First-principles data

## amorphous InGaZnO4 of low density (4.75 g/cm³), 96 O atoms, defect-free, quenched sample 2
r2SCAN results
remark: not checked against measurements; a learned potential made the glass
mean initial-state O 1s core-level shift (CLS) of the 10 sites with 2 Ga and 1 Zn nearest neighbours, relative to the mean binding energy of all O sites: 0.25 eV
mean initial-state O 1s core-level shift (CLS) of the 4 sites with 1 Ga and 2 Zn nearest neighbours, relative to the mean binding energy of all O sites: 0.05 eV
mean initial-state O 1s core-level shift (CLS) of the 15 sites with 2 In and 1 Ga nearest neighbours, relative to the mean binding energy of all O sites: -0.16 eV
average initial-state O 1s binding energy shift of the 4 atoms coordinated by 2 In, 1 Ga and 1 Zn relative to the overall O average: 0.37 eV
mean initial-state O 1s core-level shift (CLS) of the 5 sites with 2 In and 2 Zn nearest neighbours, relative to the mean binding energy of all O sites: -0.19 eV
initial-state O 1s core-electron binding energy (CEBE) relative to the mean of all O atoms, averaged across the 5 with bonds to 3 In: 0.06 eV

## reaction Mo(CO)* → Mo* + CO* on Si-terminated tetragonal MoSi2(112)
harmonic transition-state theory on RPBE//rev-vdW-DF2 results
log10 of the forward rate constant in s⁻¹ at 200 °C: -2.2
log10 of the forward rate constant in s⁻¹ at 300 °C: 0.2
log10 of the forward rate constant in s⁻¹ at 400 °C: 2.0
log10 of the reverse rate constant in s⁻¹ at 300 °C, per site at unit coverages: 12.3